Simulation summary

Calculations on B2NP (P-4m2) with PBEsol yield a formation energy from the elements of -0.5 eV/atom. Calculations on ordered Mg₀.₅Zn₀.₅Se₀.₂₅Te₀.₇₅ (P4̄m2, no. 115) (keeping the Cd₂Zn₂SeTe₃ lattice) with MACE-MPA-0 (machine-learned potential) (remark: without LO-TO splitting) yield a highest-frequency Γ mode without LO–TO splitting of 268 cm⁻¹. With r2SCAN, we obtain for Mg₄RhNi (I422, no. 97) a computed E_gap of 0.0 eV. With PBEsol, we obtain for Ba₂YZrO₆ (C2/m, no. 12) ((001) in-plane biaxial strain of +2.4%, no out-of-plane cell relaxation) a softest optical mode frequency at q = 0 (negative if unstable) of 27.50 cm⁻¹.